## MgW4Ir5 (P4/mmm)
r²SCAN results
L*: 81
a* value: -1
color parameter b*: 1
chroma C*: 1

## tetragonal Nb2IrPd (P4/mmm)
r²SCAN results
L*: 82
a* value: 1
color parameter b*: 3
chroma C*: 3

## HfZr6Nb (Amm2)
r²SCAN results
L*: 82
a* value: 1
color parameter b*: 4
chroma C*: 4

## tetragonal CaSc3Pt4 (P4/mmm)
r²SCAN results
L*: 81
a* value: -6
color parameter b*: 26
chroma C*: 26

## cubic Ti4C3N (Pm-3m)
r²SCAN results
L*: 69
a* value: 2
color parameter b*: -6
chroma C*: 6

## monoclinic Au5Ga2Sn2 (C2/m)
r²SCAN results
L*: 87
a* value: 2
color parameter b*: 3
chroma C*: 3

## orthorhombic Ti3Ta2MoB4 (Amm2)
r²SCAN results
L*: 78
a* value: -1
color parameter b*: 4
chroma C*: 4

## LaAgAs2 (Fmm2)
r²SCAN results
L*: 72
a* value: 0.00
color parameter b*: -3
chroma C*: 3

## hexagonal EuHg3 (P63/mmc)
r²SCAN results
L*: 79
a* value: -4
color parameter b*: -1
chroma C*: 5

## tetragonal Ba2Pt4CuZn3 (P-4m2)
r²SCAN results
L*: 75
a* value: 5
color parameter b*: 2
chroma C*: 5

## hexagonal YNi4B (P6/mmm)
r²SCAN results
L*: 83
a* value: 0.00
color parameter b*: 4
chroma C*: 4

## cubic PdAgAuIn (F-43m)
r²SCAN results
L*: 82
a* value: 11
color parameter b*: 29
chroma C*: 31